Simulation summary

rev-vdW-DF2 run on Sb4NI (P3m1) finished: volume = 26.2 Å³/atom
DFT-PBEsol run on AuPt (P4/mmm), biaxially strained by +0.5% in the (110) plane finished: lowest optical phonon at the zone centre (negative if imaginary) = 101.7 cm⁻¹
RPBE+D3 run on AlBNAs (R3m) (remark: doubtful: it includes the strain energy of another functional's geometry) finished: formation energy = -0.53 eV/atom
HSE06@PBE run on Mo4SSe7 (Cm), +1.6% uniaxial strain along [010] (remark: doubtful: the step to a band edge, which was taken from another method's bands, may not hold here) finished: calculated band gap = 1.15 eV
DFT (r2SCAN) run on Al2Ga2SbPAs2 (Aem2) finished: formation energy = -0.45 eV/atom
DFT-PBEsol run on ordered ZnS0.2Se0.8 (R3m), biaxially strained by -0.5% in the (0001) plane finished: strain normal to the (0001) plane = 0.316 %
PBE+U run on Zn10Rh2Eu (Cmcm) finished: magnetic moment = 0.56 μB/atom
DFT-PBEsol run on NbCrS2O10 (P4), +3% [100] uniaxial strain finished: largest spin moment on one atom = 2.509 μB, energy relative to the unstrained cell = 6.521 meV/atom, uniaxial stress, positive in tension = 6.452 GPa